| compound | symmetry | system | theory | remark | result |
|---|---|---|---|---|---|
| amorphous Ga-Zn oxide (Ga:Zn = 1:5) | - | O atom (bonded to 2 Ga and 1 Zn; 2.96 Å from the defect) at an O vacancy (charge 0; the missing O was bonded to 2 Ga and 1 Zn; nearest metals Ga at 1.5 Å, Ga at 1.5 Å, Zn at 2.1 Å, Zn at 3.0 Å and Zn at 3.4 Å) | DFT-r2SCAN | such values missed their lab check; a learned potential made the glass | C_Q (e²qQ/h) of ¹⁷O 3.51 MHz; asymmetry η_Q of the quadrupole coupling tensor 0.76 |
| SiHCl3* → SiCl3* + H* elementary reaction on Si-terminated MnP-type RhSi ((011) facet, axes b < a < c) with an Cl precoverage of 7.6 per nm² | - | in-plane cell area 1.58 nm² | r2SCAN+rVV10//rev-vdW-DF2 | the same calculation in rev-vdW-DF2 missed its lab check on clean surfaces' barriers; the layer rearranges into a higher form than its reference, and a lower one may exist | E_TS − E_IS, with the adsorbed reactant as initial state 0.96 eV; transition-state energy referenced to the vapor-phase reactant 0.62 eV |
| Pb2ZrTiO6 | R3m | Ag on Ti's site | DD-RSH-CAM | a further charge may be stable | most positive stable charge state 1 e; lowest stable charge state -3 e |
| HfZrO4 | Pc, monoclinic | complex formed by Y at the Zr position and Y at the Zr position (YZr–YZr), polar o-phase, (001) planes stacked Hf/Zr/Hf/Zr, q = -1, spin state S = 1/2, local symmetry ~C1 | r2SCAN on HSE06 geometries | this charge is never the stable one | spin population summed over all Hf atoms -0.03 electrons; spin population summed over all O atoms 1.04 electrons; spin population summed over all Y atoms 0.00 electrons; spin population summed over all Zr atoms -0.01 electrons |
| (101) surface of α-cristobalite SiO2 with 4.9 Q³ silanols/nm² | - | gain peak (mostly the O-H stretch of hydrogen-bonded OH bonded to Si) in the infrared difference spectrum (after less before, reacting groups only, field normal to the surface, 20 cm-1 line width) of the step O-H* + Hf(MeCp)2Me(OMe) → O-Hf(MeCp)2Me* + MeOH, in-plane cell area of 1.6 nm² | r2SCAN+rVV10 | such values missed their lab check in r2SCAN+rVV10; the product may have lower forms | harm. freq. 3594 cm-1 |
| amorphous gallium zinc oxide with an atomic Ga:Zn ratio of 1:2 | - | O atom (bonded to 1 Ga and 3 Zn; 3.93 Å from the defect) at an O vacancy with one H 2.8 Å away (charge -1; as H on metal; the missing O was bonded to 3 Ga; the metals nearest to the vacant site are Ga at 1.5 Å, Ga at 1.6 Å, Ga at 2.5 Å, Zn at 3.3 Å and Zn at 3.7 Å) | DFT-r2SCAN | not checked against measurements; a learned potential made the glass; metals trap two of the electrons, and in HSE06 such forms are almost never as stable as charge +1; without the cell's charged background, about 0.2 eV higher per unit of positive charge; with the core hole its sign may differ | ΔE_B(O 1s, initial state) with respect to the pristine-film O average -0.17 eV; defect-induced initial-state shift in the O 1s binding energy of the same atom -0.33 eV |
| bare TiN(100) | - | Ga atom (in C2H6Ga; bonded to 2 C, and to N and Ti of the surface) of the adsorbed product of the step GaMe3 → GaMe2* + Me*, coverage 0.86 per nm² | r2SCAN ΔSCF on r2SCAN+rVV10 geometries | its lab check passed, but had no case like this; the program warned about the relaxation's electronic state; its calibration, in a metal, may not carry over; the product may have lower forms | binding energy of the Ga 2p3/2 photoemission line (zero at the Fermi level, calibrated using one measured line) 1116.27 eV |
| vertically stacked bilayer of SnSSe over SnS2 (SnSSe ordered Se-Sn-S from below) in AbC AbC stacking | - | stacking listed bottom to top, anions in uppercase, layers strained to a common in-plane lattice constant | rev-vdW-DF2 | not checked against measurements | potential step (top vacuum minus bottom vacuum) -201.7 mV; interlayer shear mode (SM) frequency for rigid layers 20.2 cm-1; layer-breathing phonon frequency with the layers treated as rigid 30.7 cm-1 |
| strontium-doped tetragonal HfO2 (P42/nmc), 3.12% of cation sites, with O vacancies on 1.56% (compensating) plus 3.12% (uncompensated) of O sites | - | zero stress, one Hf31SrO61 special quasirandom structure (SQS) | DFT-r2SCAN | not checked against measurements; the tetragonal cell is distorted, and is tetragonal only on average | theoretical energy band gap (counting any defect levels) 1.24 eV |
| bare RuO2(110) | - | reaction InMe3 → InMe2* + Me* (dissociative adsorption), 1.18 nm² cell | r2SCAN+rVV10 | r2SCAN+rVV10's magnetism here may be an artefact | zero-point vibrational energy (ZPVE) correction to the reaction energy of the product relative to the separated reactants 0.03 eV |
| complex formation equilibrium [Ga(H2O)6]³⁺ + C5H7NO4²⁻ ⇄ [Ga(C5H7NO4)(H2O)3]⁺ + 3 H2O in aqueous medium | - | ligand, in any protonation state: L-glutamate | ωB97M-V/SMD//B3LYP-D4 with no outer waters | this method missed its lab check; the method's mean absolute error on like measurements is 9.3 log units | log10 K_assoc at T = 25 °C 31.6; standard Gibbs free energy change for the reaction at 25 °C -180.5 kJ/mol |
| SiH3OCH3(ads) → CH3O(ads) + SiH3(ads) on ZrSi2(021) (Si termination, axis order c < a < b) | - | - | r2SCAN+rVV10//rev-vdW-DF2 | the same calculation in rev-vdW-DF2 missed its lab check | E_TS − E_IS, with the adsorbed reactant as initial state 0.23 eV; transition-state energy referenced to the vapor-phase reactant -0.82 eV |